## gaseous 4-ClC6H4NH2, name: 4-chloroaniline
G0W0@ωB97X-D3(BJ)//ωB97X-D3(BJ) results
BE of occupied level 1 (levels counted from the highest, degeneracies grouped): 8.0 eV
BE of occupied level 2 (levels counted from the highest, degeneracies grouped): 9.5 eV
BE of occupied level 3 (levels counted from the highest, degeneracies grouped): 10.8 eV
BE of occupied level 4 (levels counted from the highest, degeneracies grouped): 11.3 eV
BE of occupied level 5 (levels counted from the highest, degeneracies grouped): 12.6 eV
BE of occupied level 6 (levels counted from the highest, degeneracies grouped): 12.6 eV

## monoclinic ZrO2 (P21/c), Mg on Zr's site next to a vacancy of O, charge -2, on the O site with 4 Zr at 2.15 to 2.27 Å, atom: O with 2 Zr at 2.00 to 2.09 Å and 1 Mg at 2.02 Å, 2.0 Å from the defect
HSE06 ΔSCF on r2SCAN geometries results
remark: such values missed their lab check
oxygen 1s core-electron binding energy minus its value at the same site in the defect-free lattice: -0.81 eV
O 1s core-level binding energy shift relative to the average over O sites in the perfect crystal: -1.06 eV

## a shorted capacitor of wurtzite Al0.67Sc0.33N (0001) between Mo(110) electrodes, 8 cation planes thick, ordered alloy with zigzag chains of the rarer cation, bcc Mo strained to fit the film, single domain, with 1/3 O added for each outermost cation at its top interface, polarized away from the top interface
LDA on r2SCAN+rVV10 geometries results
remark: not checked against measurements; an interface reacted
Δ(E_CBM − EF) at the top interface relative to the stoichiometric termination: 0.30 eV

## amorphous In-Ga-Zn-O (In:Ga:Zn = 3:1:1), 12 O atoms (those within 4 Å of the defect) at interstitial H (charge -1; as H on metal; nearest metals In at 1.8 Å, In at 2.3 Å, In at 2.7 Å, In at 3.0 Å and Ga at 3.2 Å)
r2SCAN results
remark: not checked against measurements; a learned potential made the glass; usually not the lowest form at this charge; without the cell's charged background, about 0.2 eV higher per unit of positive charge
average initial-state O 1s core-level binding energy shift relative to the same atoms in the defect-free structure: -0.12 eV

## perovskite SrTiO3 with 1 substitutional Sr_Ti and 1 V_O in 8 formula units, lowest arrangement found, stress-free, space group P1, pseudocubic axes a ≤ b ≤ c
LDA results
remark: the same calculation in r2SCAN+rVV10 missed its lab check; the cell is polar, so this may be a frozen ferroelectric's response; omits the quantum motion that keeps real SrTiO3 non-polar
soft-mode dielectric strength normalised to the sum over all polar phonons (E ∥ a): 0.12

## zinc blende ZnSe, antisite Se on the Zn sublattice (Se_Zn), charge 0, atom: Zn with 4 Se at 2.37 to 2.49 Å, 4.7 Å from the defect
r2SCAN results
ground-state q_Bader(Zn): 0.79 e
defect-induced change in the Bader charge on zinc: -0.01 e

## bare Ir(111), ordered monolayer of the phosphonic acid C6H7O3P (R-PO(OH)2 → RPO3* + H2, R = phenyl)
r2SCAN+rVV10 on rev-vdW-DF2 geometries results
remark: not checked against measurements; a thicker slab probably binds a little more strongly; a small difference, which magnifies errors
energy change per molecule added on taking the packing density from 3.93 to 4.49 per nm² (negative if energy is released): -2.0 eV
energy change per molecule added on taking the packing density from 4.49 to 5.24 per nm² (negative if energy is released): -2.1 eV

## clean (001) surface of Si0.5Ge0.5, 2×1-reconstructed, band of the rock of CH3 bonded to Si (mixed with the wag of SiH2 bonded to C and Si; 2 modes per cell) at the reacting site after the step SiH3CH3(g) → SiH2CH3* + H* (at the two atoms of one dimer (bare Si and bare Si)), 2.5 nm² cell
r2SCAN+rVV10 results
remark: not checked against measurements; the product may have lower forms
absolute IR intensity A per cell (E-field perpendicular to the surface): 100 km/mol